Computed values

According to DFT (PBEsol), ordered LaPd2Zn1.5Hg0.5 (space group C222) has a speed of sound (longitudinal, polycrystalline) of 3.558 km s⁻¹, a transverse sound velocity vt of the polycrystalline aggregate of 1.310 km s⁻¹ and a Debye temperature derived from elastic moduli of 164.6 K.